First-principles data

When BaTiO3 (P4mm) is measured, the Poisson's ratio is 0.34 (296 K), the longitudinal speed of sound is 5.5 km/s and the transverse speed of sound is 3160 m/s (298 K, poled ceramic, constant D (piezoelectrically stiffened)).
Q: What does DFT (PBE) give for cubic BaTiO3 [Pm-3m]?
A: The Hill-averaged Poisson ratio is 0.232, the polycrystalline longitudinal elastic wave velocity v_l is 7.151 km s⁻¹, the S-wave velocity of the polycrystalline material is 4.224 km s⁻¹ and the Debye temperature from elastic wave velocities is 592.8 K.